Computed values

TaWMo4Al2 (R-3m), Hf substituting for Ta, 1 in 4 by HSE06 -> mean density of states in a window of roughly ±0.4 eV centred on E_F 0.787 states/eV per atom
HfW2TiO8 (No. 35), hydrogen incorporated on the oxygen sublattice (H_O) (site 1 of 4), 6.25% H substitution by PBEsol -> mean density of states in a window of roughly ±0.4 eV centred on E_F 0.391 states/eV per atom
SrCuSb (No. 194), lutetium incorporated on the strontium sublattice (Lu_Sr), 12.5% Lu substitution by BLYP -> mean density of states in a window of roughly ±0.4 eV centred on E_F 0.339 states/eV per atom
HfV3Ga2N2 (No. 156), carbon incorporated on the nitrogen sublattice (C_N) (next to 3 Hf and 3 V), substitution level 1/8 by r²SCAN (remark: doubtful: the cell isn't fully relaxed) -> mean density of states in a window of roughly ±0.4 eV centred on E_F 0.589 states/eV per atom, DOS spin polarization near E_F 14.70 %, net spin magnetic moment per cell 3.245 μ_B, highest spin moment of any atom 1.023 μ_B
Ti6RhCu (No. 69), nickel incorporated on the copper sublattice (Ni_Cu), substitution level 1/4 by optB88-vdW -> mean density of states in a window of roughly ±0.4 eV centred on E_F 1.064 states/eV per atom
LaYOs4 (No. 216), strontium incorporated on the yttrium sublattice (Sr_Y), substitution level 1/4 by AM05 -> mean density of states in a window of roughly ±0.4 eV centred on E_F 1.113 states/eV per atom
MgRh2Pt (P4/mmm), Ru substituting for Rh, 1 in 16 by HSE06 -> mean density of states in a window of roughly ±0.4 eV centred on E_F 0.490 states/eV per atom
CoNi (No. 141), platinum incorporated on the cobalt sublattice (Pt_Co), substitution level 1/16 by r²SCAN -> mean density of states in a window of roughly ±0.4 eV centred on E_F 0.842 states/eV per atom, DOS spin polarization near E_F -67.55 %, net spin magnetic moment per cell 39.68 μ_B, highest spin moment of any atom 2.012 μ_B